Simulation summary

Compound, Space group, Method, Enthalpy of formation [eV per atom]
Cu2Au2Sb, "P4/mbm, no. 127", r2SCAN, 0.08